First-principles data

V2AlO4 (space group I4_1/amd, #141) by GGA-PBE → largest spin moment on one atom 1.628 μB